First-principles data

compound, symmetry, system, theory, remark, result
hexagonal I3 Na1 V1, P6₃/mmc, -, r²SCAN, not the ground state, maximum atom-resolved spin moment 2.784 μ_B
orthorhombic Al1 Mn3 Si2, Cmmm, on the lattice of Mn3Ga2Al, PBEsol+DMFT, -, maximum PM-phase persistent d-shell moment 2.506 μ_B; maximum short-time (τ = 0) d-shell moment 2.930 μ_B
tetragonal In1 N4 Sc2 Y1, P4mm, -, vdW-DF2, -, CBM effective mass 0.30 m_0
Ta2Cu2In, I4/mmm, -, HSE06, -, mean atomic volume 17 Å³ per atom
hexagonal vanadium digermanide, P6₂22, -, SevenNet-l3i5 (machine-learned potential), without LO-TO splitting, highest-frequency Γ mode without LO–TO splitting 264 cm-1
ilmenite-type cadmium metastannate, -, "+2.4% biaxial strain in the (10-10) plane, other dimensions held", PBEsol, -, E_strain 13.61 meV/atom; mean in-plane stress σ∥ (positive = tensile) 6.617 GPa
Li3VSe2Te2, Cmm2, -, LDA, doubtful, harmonic mean of the directional hole effective masses 1.122 m_0
tetragonal Cr1 Rh2 Sn1, I4/mmm, +1% uniaxial strain along [110], PBEsol+DMFT, -, maximum PM-phase persistent d-shell moment 3.553 μ_B; maximum short-time (τ = 0) d-shell moment 3.780 μ_B
cubic As1 I1 Li6 O5, F4̄3m, -, r²SCAN, doubtful: two programs disagree under PBEsol, average As-site bond length (4 nearest neighbors) 1.693 angstrom
trigonal C6 Ti5 Zr1, P3̄m1, -, HSE06, -, theoretical energy gap 0.0 eV
trigonal C1 Ti1 V1, P3̄m1, 4 + 4 superlattice, TM, doubtful: the cell isn't fully relaxed, D(E) averaged from about 0.4 eV below to about 0.4 eV above EF 0.764 states/eV per atom
TiPt2Se3Te3, P3m1, on the lattice of HfPt2Se3Te3, rev-vdW-DF2, -, D(E) averaged from about 0.2 eV below to about 0.2 eV above EF 0.325 states/eV per atom